First-principles data

DFT-PBEsol predicts that rhombohedral Sn2LiNaCl6 in No. 146 has an elastic Debye temperature of 142.9 K. DFT-PBEsol predicts that orthorhombic Pt5Zr in No. 65 has an elastic Debye temperature of 298.2 K. N12 predicts that tetragonal Ac2MgO4 in No. 139 has an elastic Debye temperature of 408.6 K. PBEsol0+SOC predicts that monoclinic Mg2Si2PSb3 in No. 5 has an elastic Debye temperature of 285.5 K. vdW-DF-cx gives orthorhombic InWO4 in No. 65 an elastic Debye temperature of 424.0 K. DFT-PBEsol gives rhombohedral Zn2CdMg2O5 in No. 160 an elastic Debye temperature of 388.4 K. DFT-PBEsol gives PdPtSi2 in Pmc21 an elastic Debye temperature of 370.0 K. HISS gives rhombohedral BiCd2YO6 in No. 146 an elastic Debye temperature of 417.1 K. DFT-r2SCAN gives KClF2 in C2/m an elastic Debye temperature of 186.1 K. DFT-PBEsol predicts that tetragonal CuMoTiHf in No. 99 has an elastic Debye temperature of 302.6 K. DFT-PBEsol gives Mg3PI3 in Pm an elastic Debye temperature of 160.8 K. DFT-PBEsol predicts that tetragonal MoTiN in No. 123 has an elastic Debye temperature of 547.7 K. DFT-HSE06 gives orthorhombic InAuPt in No. 74 an elastic Debye temperature of 230.9 K. DFT-PBEsol gives Cs2TiCl4Br2 in C2/m an elastic Debye temperature of 124.2 K. DFT-PBEsol gives trigonal Zn2RbCsP2 in No. 164 an elastic Debye temperature of 277.3 K. DFT (LDA) predicts that AuGaSe2 in P42/m has an elastic Debye temperature of 112.4 K. DFT-PBEsol gives tetragonal ZnRu2V in No. 123 an elastic Debye temperature of 428.0 K. DFT-PBEsol gives tetragonal Ni3W in No. 139 an elastic Debye temperature of 436.4 K. rev-vdW-DF2 predicts that tetragonal In2BP3 in No. 119 has an elastic Debye temperature of 349.5 K. DFT-PBEsol gives rhombohedral Zn3Cd4S6Se in No. 160 an elastic Debye temperature of 251.9 K. DFT-PBEsol gives orthorhombic PbHgCu2S2Te2 in No. 42 an elastic Debye temperature of 163.9 K. DFT-r2SCAN predicts that monoclinic vanadium diphosphide in No. 12 has an elastic Debye temperature of 731.4 K. DFT-HSE06 predicts that orthorhombic Ga4IrPdLa2 in No. 38 has an elastic Debye temperature of 234.3 K. DFT-PBEsol predicts that tetragonal GaNaGeSe4 in No. 82 has an elastic Debye temperature of 152.3 K.